Calculated properties

We ran HSE06 on the H-Y pair (H_{i}–Y_{Hf}) in ferroelectric orthorhombic hafnium oxide (charge -1, spin 1/2, about C1 symmetry, nucleus: Hf with 7 O at 2.03 to 2.26 Å, 4.35 Å from the atom with the most spin) (remark: this charge is never the stable one; the electron may be partly the host's own; the isotropic part lacks core polarization) and found that its Hf-177 isotropic HFCC is 17.8 MHz and its axial part (A∥ − A_iso)/2 of the ¹⁷⁷Hf hyperfine tensor is 0.89 MHz.